According to DFT (r2SCAN), Mg3Ag [Pmmn] has a ⟨q_Bader⟩(Mg) of 1.31 e and a ⟨q_Bader⟩(Ag) of -3.92 e.
At the DFT (r2SCAN) level, Cu9Au2Ge [P4/mmm] shows a bulk resistivity times mean free path along the axis where the product is largest of 9.25 ×10⁻¹⁶ Ω m².
At the r2SCAN+rVV10 shifted to the HSE06 gap level, C18H15Cl6NO5 [P1] shows a photon energy at which the direct absorption coefficient reaches 1 μm⁻¹ of 4.06 eV, a computed onset–gap separation (E_onset − E_gap) of 0.01 eV, a photon energy at which the direct absorption coefficient reaches 10 μm⁻¹ of 4.33 eV, an α_dir(589 nm) of 0.00 per μm and a theoretical maximum power conversion efficiency of a 0.5 μm thick solar cell from direct absorption of 0.0 %.
At the r2SCAN+rVV10 level, RbPbI2F [P4/mmm] shows a cell volume per atom of 38 Å^3/atom.
According to r2SCAN shifted to the HSE06 gap, Cs2SrPa2O7 [I4/mmm] has a real part of the refractive index at 589 nm with the electric field perpendicular to c of 1.88 and a n_c(589 nm) of 1.95.
At the r2SCAN+rVV10 level, In2Nb3Se4S2 [P-6m2] shows a cell volume per atom of 22 Å^3/atom.
At the r2SCAN+rVV10 shifted to the HSE06 gap level, NaAs4O6Br [Pnma] shows a RI (long-wavelength limit) of 1.99, an optical dielectric constant of 3.94, an index of refraction at 589 nm of 2.04, a Δn(λ → ∞) of 0.154, a birefringence (λ = 589 nm) of 0.176 and an Abbe coefficient of 25.
According to DFT (r2SCAN), CoRu2Ir3 [P21/m] has a magnitude of the spin contribution to the cobalt magnetic moment in the presence of SOC of 1.69 μB.
According to DFT (r2SCAN), NiIrPt [P4mm] has a cell volume per atom of 13 Å^3/atom.
At the r2SCAN+rVV10 level, beta-Pb3(PO4)2 shows a valence-band separation E_v1 − E_v2 of 0.65 eV.
At the r2SCAN+rVV10 level, Ba4GeAt4 [C2/m] shows a cell volume per atom of 48 Å^3/atom.
At the DFT (r2SCAN) level, HfCuSn [P63mc] shows a number of electrons in occupied 5p states per Sn atom of 3.2 and a band center ε_5p − E_F of occupied Sn states of -3.81 eV.
At the DFT (r2SCAN) level, Sc2Co3Ni [P63/mmc] shows a ΔH_f of -0.3 eV atom⁻¹.
According to DFT (r2SCAN), CaAsP [C2] has a shortest P–P distance of 2.22 Å, a nearest-neighbour bond length d(As–P) of 2.38 Å, a nearest-neighbour bond length d(Ca–P) of 2.96 Å and a nearest-neighbour bond length d(Ca–As) of 3.01 Å.
According to DFT (r2SCAN), Sc7NCl12 [R-3] has an electric field gradient (EFG) V_zz at nitrogen nuclei of 0.00 ×10²¹ V/m².
According to r2SCAN+rVV10, Nb2WS6 [C2/m] has a ⟨q_Bader⟩(Nb) of 1.87 e, a ⟨q_Bader⟩(W) of 1.33 e and a ⟨q_Bader⟩(S) of -0.84 e.
According to DFT (r2SCAN), ZrTi2Pd4As4 [Pm] has a zirconium 4d density of states at the Fermi energy per eV per zirconium atom of 0.29, a titanium 3d density of states at the Fermi energy per eV per titanium atom of 0.45, a palladium 4d density of states at the Fermi energy per eV per palladium atom of 0.085, an arsenic 4s density of states at the Fermi energy per eV per arsenic atom of 0.004 and an arsenic 4p density of states at the Fermi energy per eV per arsenic atom of 0.070.
According to DFT (r2SCAN), Ti2IrAu2 [Cmmm] has a largest spin magnetic moment in an atom-centered sphere of 0.51 μB.
At the r2SCAN shifted to the HSE06 gap level, KSbO(OH)4 [P-1] shows a photon energy at which the direct absorption coefficient reaches 1 μm⁻¹ of 5.77 eV, a computed onset–gap separation (E_onset − E_gap) of 0.49 eV, a photon energy at which the direct absorption coefficient reaches 10 μm⁻¹ of 6.43 eV, an α_dir(589 nm) of 0.00 per μm and a theoretical maximum power conversion efficiency of a 0.5 μm thick solar cell from direct absorption of 0.0 %.
At the DFT (r2SCAN) level, K3La(AsO4)2 [P21] shows a valence-band separation E_v1 − E_v2 of 0.00 eV.
At the r2SCAN+rVV10 level, C14H13BrN2OS [P-1] shows a nearest-neighbour bond length d(H–N) of 1.02 Å, a nearest-neighbour bond length d(C–H) of 1.08 Å, a nearest-neighbour bond length d(C–O) of 1.24 Å, a nearest-neighbour bond length d(C–N) of 1.33 Å, a shortest C–C distance of 1.36 Å and a nearest-neighbour bond length d(C–S) of 1.68 Å.
At the DFT (r2SCAN) level, LaCoNiAs2 [P4/nmm] shows an ε_2 at 3 eV excluding the intraband (Drude) term of 12 and an ε_2 at 5 eV excluding the intraband (Drude) term of 8.5.
At the r2SCAN+rVV10 level, Fr5AgO2Te [P4/mmm] shows a valence-band separation E_v1 − E_v2 of 0.00 eV.
At the DFT (r2SCAN) level, YMg14Zr [P-6m2] shows a mean Bader atomic volume of yttrium of 24.5 Å3, a mean Bader atomic volume of magnesium of 16.7 Å3 and a mean Bader atomic volume of zirconium of 84.1 Å3.